{"formula": "ZnRuO4", "sg": "P2/c, #13", "case": "zinc self-interstitial", "xc": "r²SCAN", "volume that one added Zn atom takes up [Å³]": 12.6, "change of the cell's net moment with one Zn atom added [μB]": 0.71}
{"formula": "c-trizirconium tetranitride", "sg": "I-43d, #220", "case": "zinc interstitial defect", "xc": "r²SCAN", "volume that one added Zn atom takes up [Å³]": 31.9, "change of the cell's net moment with one Zn atom added [μB]": 0.00}
{"formula": "Cr5N6", "sg": "P6_3/mcm, #193", "case": "zinc interstitial defect", "xc": "r²SCAN", "volume that one added Zn atom takes up [Å³]": 12.2, "change of the cell's net moment with one Zn atom added [μB]": 2}